Computed values

HSE06 (partly with r²SCAN force constants) + T-matrix and Boltzmann transport run on c-boron nitride, Hᵢ, q = +1, defect density 1×10²⁰ cm⁻³, without phonon-carrier scattering (remark: the same calculation in r2SCAN missed its lab check on dopants that give free carriers; the defect's scattering is probably a little low; from a small supercell, whose images affect the defect strongly; rough, as an atom is too loosely held to be harmonic) finished: lattice thermal conductivity κ_L at 300 K with the defect modeled as a massless force-constant perturbation = 505 W m-1 K-1
HSE06 (partly with r²SCAN force constants) + T-matrix and Boltzmann transport run on β-gallia (C2/m, #12), S_O, three-coordinate oxygen site adjoining two Ga-centered octahedra, 1 × 10^20 neutral defects per cm³, a > c > b setting (remark: the same calculation in r2SCAN missed its lab check) finished: lattice thermal conductivity along the a axis at 300 K = 11.7 W m-1 K-1, lattice thermal conductivity along the b axis at 300 K = 18.1 W m-1 K-1, κ_lat normal to the ab plane at 300 K = 15.7 W m-1 K-1
PBEsol (partly with r²SCAN force constants) + T-matrix and Boltzmann transport run on bixbyite In2O3 (Ia-3), Se on O's site, neutral, 1e20 defects/cm³ (remark: the same calculation in r2SCAN missed its lab check) finished: κ_L (300 K, defect mass perturbation only) = 12.4 W m-1 K-1, lattice thermal conductivity at 300 K with defect scattering from force-constant changes only = 10.8 W m-1 K-1
r²SCAN + T-matrix and Boltzmann transport run on 2H-aluminium nitride, Se_N, q = +1, without phonon-carrier scattering, orientational average (remark: this method missed its lab check on dopants that give free carriers; the defect's scattering is probably a little low) finished: phononic thermal conductivity at 300 K with 1 × 10¹⁷ defects per cubic centimeter = 343 W m-1 K-1, phonon thermal conductivity at 300 K and a defect density of 1 × 10¹⁸ cm⁻³ = 330 W m-1 K-1, phonon thermal conductivity at 300 K and a defect density of 1 × 10¹⁹ cm⁻³ = 265 W m-1 K-1, lattice contribution to the thermal conductivity at 300 K with 1 × 10²⁰ defects per cm³ = 132 W m-1 K-1, k_L (300 K, defect conc. 1e21 cm⁻³) = 43.2 W m-1 K-1
HSE06 (partly with r²SCAN force constants) + T-matrix and Boltzmann transport run on cubic BAs (F-43m), Sn on B's site, charge +1, no free-carrier scattering, 1e20 defects/cm³ (remark: the same calculation in r2SCAN missed its lab check on dopants that give free carriers; from a small supercell, whose images affect the defect strongly) finished: κ_L (300 K, defect mass perturbation only) = 155 W m-1 K-1, lattice thermal conductivity at 300 K with defect scattering from force-constant changes only = 202 W m-1 K-1
HSE06 (partly with r²SCAN force constants) + T-matrix and Boltzmann transport run on 4H-carborundum, Feᵢ, 4H phase, neutral defect, spin magnetic moment 2 μ_B, defect density 1×10^20 cm^-3 (remark: the same calculation in r2SCAN missed its lab check; leaves out scattering by the defect's spin or reorientation; from a small supercell, whose images affect the defect strongly) finished: lattice thermal conductivity perpendicular to the c axis at 300 K = 158 W m-1 K-1, lattice thermal conductivity along the c axis at 300 K = 138 W m-1 K-1
r²SCAN + T-matrix and Boltzmann transport run on diamond-cubic germanium (Fd3̄m, #227), Pt_Ge, uncharged (remark: this method missed its lab check; rough, as its electronic state depends on the k-points) finished: phononic thermal conductivity at 300 K with 1 × 10¹⁷ defects per cubic centimeter = 58.6 W m-1 K-1, phonon thermal conductivity at 300 K and a defect density of 1 × 10¹⁸ cm⁻³ = 52.8 W m-1 K-1, phonon thermal conductivity at 300 K and a defect density of 1 × 10¹⁹ cm⁻³ = 38.2 W m-1 K-1, lattice contribution to the thermal conductivity at 300 K with 1 × 10²⁰ defects per cm³ = 16.8 W m-1 K-1, k_L (300 K, defect conc. 1e21 cm⁻³) = 3.95 W m-1 K-1
HSE06 (partly with r²SCAN force constants) + T-matrix and Boltzmann transport run on sapphire (aluminium oxide), K_Al, charge state -2, off-center K, free-carrier scattering neglected, defect concentration 1×10²⁰ cm⁻³, directionally averaged (remark: the same calculation in r2SCAN missed its lab check on dopants that give free carriers; the defect's scattering is probably a little low) finished: lattice thermal conductivity at 300 K with a boundary scattering length of 20 nm = 10.2 W m-1 K-1, lattice thermal conductivity at 300 K with a boundary scattering length of 100 nm = 15.9 W m-1 K-1, lattice thermal conductivity at 300 K with a boundary scattering length of 1000 nm = 23.3 W m-1 K-1
PBEsol (partly with r²SCAN force constants) + T-matrix and Boltzmann transport run on B3 aluminum monophosphide, H_P, q = 0, H displaced into an interstitial–vacancy-like geometry, n_def = 1 × 10²⁰ cm⁻³ (remark: the same calculation in r2SCAN missed its lab check) finished: κ_L (300 K, defect mass perturbation only) = 67.7 W m-1 K-1, lattice thermal conductivity at 300 K with defect scattering from force-constant changes only = 29.7 W m-1 K-1
PBEsol (partly with r²SCAN force constants) + T-matrix and Boltzmann transport run on IGZO (R3m, #160), Co_In, ordered cell, neutral defect density 1e20 cm⁻³ (remark: the same calculation in r2SCAN missed its lab check; the real, disordered material conducts heat much less well) finished: lattice thermal conductivity perpendicular to the c axis at 300 K = 23.4 W m-1 K-1, lattice thermal conductivity along the c axis at 300 K = 17.7 W m-1 K-1
HSE06 (partly with r²SCAN force constants) + T-matrix and Boltzmann transport run on wurtzite BeO (P63mc), In on Be's site, charge -1, no free-carrier scattering, 1e20 defects/cm³, averaged over directions (remark: the same calculation in r2SCAN missed its lab check on dopants that give free carriers; the defect's scattering is probably a little low; from a small supercell, whose images affect the defect strongly) finished: lattice thermal conductivity at 300 K with defect scattering from force-constant changes only = 138 W m-1 K-1
PBEsol (partly with r²SCAN force constants) + T-matrix and Boltzmann transport run on beta-trisilicon tetranitride, vacant Si lattice site, -4 charge state, 1 × 10²⁰ defects per cm³, excluding scattering by free carriers, isotropic average (remark: the same calculation in r2SCAN missed its lab check on dopants that give free carriers; the defect's scattering is probably a little low; this method makes the pure crystal's conductivity far too high; a lower structure may have been missed; this charge state may not be the stable one) finished: lattice thermal conductivity at 300 K with a boundary scattering length of 20 nm = 14.2 W m-1 K-1, lattice thermal conductivity at 300 K with a boundary scattering length of 100 nm = 24.6 W m-1 K-1, lattice thermal conductivity at 300 K with a boundary scattering length of 1000 nm = 42.2 W m-1 K-1
HSE06 (partly with r²SCAN force constants) + T-matrix and Boltzmann transport run on cubic diamond (carbon), Ni_C, q = +1, S = 1/2, n_def = 1 × 10²⁰ cm⁻³, no scattering by free electrons or holes (remark: the same calculation in r2SCAN missed its lab check on dopants that give free carriers; leaves out scattering by the defect's spin or reorientation; rough, as its spin state depends on the k-points; rough, as a distortion around the defect is nearly unstable) finished: κ_L (300 K, defect mass perturbation only) = 731 W m-1 K-1, lattice thermal conductivity at 300 K with defect scattering from force-constant changes only = 377 W m-1 K-1
r²SCAN + T-matrix and Boltzmann transport run on zinc-blende GaAs (F-43m), interstitial Li, charge +1, no free-carrier scattering, 1e20 defects/cm³ (remark: this method missed its lab check on dopants that give free carriers; the defect's scattering is probably a little low) finished: lattice thermal conductivity at 300 K with a boundary scattering length of 20 nm = 6.17 W m-1 K-1, lattice thermal conductivity at 300 K with a boundary scattering length of 100 nm = 13.4 W m-1 K-1, lattice thermal conductivity at 300 K with a boundary scattering length of 1000 nm = 25.4 W m-1 K-1
HSE06 (partly with r²SCAN force constants) + T-matrix and Boltzmann transport run on B1 magnesium monoxide, Mn_Mg, neutral charge state, spin magnetic moment 5 μ_B (remark: the same calculation in r2SCAN missed its lab check; leaves out scattering by the defect's spin or reorientation) finished: phononic thermal conductivity at 300 K with 1 × 10¹⁷ defects per cubic centimeter = 54.8 W m-1 K-1, phonon thermal conductivity at 300 K and a defect density of 1 × 10¹⁸ cm⁻³ = 54.7 W m-1 K-1, phonon thermal conductivity at 300 K and a defect density of 1 × 10¹⁹ cm⁻³ = 53.5 W m-1 K-1, lattice contribution to the thermal conductivity at 300 K with 1 × 10²⁰ defects per cm³ = 46.8 W m-1 K-1, k_L (300 K, defect conc. 1e21 cm⁻³) = 29.4 W m-1 K-1
HSE06 (partly with r²SCAN force constants) + T-matrix and Boltzmann transport run on cassiterite (tin(IV) oxide), Li_Sn, q = -3, without phonon-carrier scattering, orientational average (remark: the same calculation in r2SCAN missed its lab check on dopants that give free carriers; the defect's scattering is probably a little low) finished: phononic thermal conductivity at 300 K with 1 × 10¹⁷ defects per cubic centimeter = 47.7 W m-1 K-1, phonon thermal conductivity at 300 K and a defect density of 1 × 10¹⁸ cm⁻³ = 47.4 W m-1 K-1, phonon thermal conductivity at 300 K and a defect density of 1 × 10¹⁹ cm⁻³ = 44.5 W m-1 K-1, lattice contribution to the thermal conductivity at 300 K with 1 × 10²⁰ defects per cm³ = 30.6 W m-1 K-1, k_L (300 K, defect conc. 1e21 cm⁻³) = 12.6 W m-1 K-1
PBEsol (partly with r²SCAN force constants) + T-matrix and Boltzmann transport run on elemental silicon-I, Sb_Si, q = +1, defect density 1×10²⁰ cm⁻³, without phonon-carrier scattering (remark: the same calculation in r2SCAN missed its lab check on dopants that give free carriers) finished: lattice thermal conductivity at 300 K with a boundary scattering length of 20 nm = 12.1 W m-1 K-1, lattice thermal conductivity at 300 K with a boundary scattering length of 100 nm = 22.7 W m-1 K-1, lattice thermal conductivity at 300 K with a boundary scattering length of 1000 nm = 34.5 W m-1 K-1
HSE06 (partly with r²SCAN force constants) + T-matrix and Boltzmann transport run on zinc-blende GeSi (F4̄3m, #216), Mg_Ge, ordered host, defect in charge state -2, excluding free-carrier scattering (remark: the same calculation in r2SCAN missed its lab check on dopants that give free carriers; the change in the bonds probably reaches beyond the atoms calculated; the real, disordered material conducts heat much less well) finished: phononic thermal conductivity at 300 K with 1 × 10¹⁷ defects per cubic centimeter = 132 W m-1 K-1, phonon thermal conductivity at 300 K and a defect density of 1 × 10¹⁸ cm⁻³ = 129 W m-1 K-1, phonon thermal conductivity at 300 K and a defect density of 1 × 10¹⁹ cm⁻³ = 107 W m-1 K-1, lattice contribution to the thermal conductivity at 300 K with 1 × 10²⁰ defects per cm³ = 54.5 W m-1 K-1, k_L (300 K, defect conc. 1e21 cm⁻³) = 19.0 W m-1 K-1
PBEsol (partly with r²SCAN force constants) + Boltzmann transport (3- and 4-phonon scattering) run on AlSb (F-43m) (remark: only informally compared with measurements) finished: lattice thermal conductivity κ_pure at 300 K (no phonon-isotope scattering) = 41.7 W m-1 K-1
PBEsol (partly with r²SCAN force constants) + Boltzmann transport (3- and 4-phonon scattering) run on cubic gallium monophosphide (remark: only informally compared with measurements) finished: lattice thermal conductivity κ_pure at 300 K (no phonon-isotope scattering) = 109 W m-1 K-1
PBEsol (partly with r²SCAN force constants) + T-matrix and Boltzmann transport run on wurtzite GaN (P63mc), S on N's site, charge +1, no free-carrier scattering, averaged over directions (remark: the same calculation in r2SCAN missed its lab check on dopants that give free carriers; the defect's scattering is probably a little low) finished: phononic thermal conductivity at 300 K with 1 × 10¹⁷ defects per cubic centimeter = 224 W m-1 K-1, phonon thermal conductivity at 300 K and a defect density of 1 × 10¹⁸ cm⁻³ = 223 W m-1 K-1, phonon thermal conductivity at 300 K and a defect density of 1 × 10¹⁹ cm⁻³ = 209 W m-1 K-1, lattice contribution to the thermal conductivity at 300 K with 1 × 10²⁰ defects per cm³ = 150 W m-1 K-1, k_L (300 K, defect conc. 1e21 cm⁻³) = 72.5 W m-1 K-1
HSE06 (partly with r²SCAN force constants) + T-matrix and Boltzmann transport run on zincite (zinc monoxide), Bi_Zn, +1 charge state, 1 × 10²⁰ defects per cm³, excluding scattering by free carriers, isotropic average (remark: the same calculation in r2SCAN missed its lab check on dopants that give free carriers) finished: κ_L (300 K, defect mass perturbation only) = 32.2 W m-1 K-1
PBEsol (partly with r²SCAN force constants) + T-matrix and Boltzmann transport run on ZB indium monoarsenide, Sn_In, q = +1, defect density 1×10²⁰ cm⁻³, without phonon-carrier scattering (remark: the same calculation in r2SCAN missed its lab check on dopants that give free carriers; the defect's scattering is probably a little low; the host's gap nearly or wholly closes in this functional) finished: lattice thermal conductivity at 300 K with a boundary scattering length of 20 nm = 3.01 W m-1 K-1, lattice thermal conductivity at 300 K with a boundary scattering length of 100 nm = 6.41 W m-1 K-1, lattice thermal conductivity at 300 K with a boundary scattering length of 1000 nm = 12.8 W m-1 K-1
HSE06 (partly with r²SCAN force constants) + T-matrix and Boltzmann transport run on zinc-blende BP (F-43m), Cr on B's site, neutral, 3 unpaired electrons (remark: the same calculation in r2SCAN missed its lab check; leaves out scattering by the defect's spin or reorientation; rough, as its electronic state depends on the k-points; rough, as an atom is too loosely held to be harmonic) finished: phononic thermal conductivity at 300 K with 1 × 10¹⁷ defects per cubic centimeter = 525 W m-1 K-1, phonon thermal conductivity at 300 K and a defect density of 1 × 10¹⁸ cm⁻³ = 465 W m-1 K-1, phonon thermal conductivity at 300 K and a defect density of 1 × 10¹⁹ cm⁻³ = 285 W m-1 K-1, lattice contribution to the thermal conductivity at 300 K with 1 × 10²⁰ defects per cm³ = 86.1 W m-1 K-1
r²SCAN + T-matrix and Boltzmann transport run on zinc-blende GaSb (F-43m), Zn on Ga's site, charge -1, no free-carrier scattering (remark: this method missed its lab check on dopants that give free carriers; the defect's scattering is probably a little low) finished: phononic thermal conductivity at 300 K with 1 × 10¹⁷ defects per cubic centimeter = 36.2 W m-1 K-1, phonon thermal conductivity at 300 K and a defect density of 1 × 10¹⁸ cm⁻³ = 36.2 W m-1 K-1, phonon thermal conductivity at 300 K and a defect density of 1 × 10¹⁹ cm⁻³ = 35.9 W m-1 K-1, lattice contribution to the thermal conductivity at 300 K with 1 × 10²⁰ defects per cm³ = 33.1 W m-1 K-1, k_L (300 K, defect conc. 1e21 cm⁻³) = 22.2 W m-1 K-1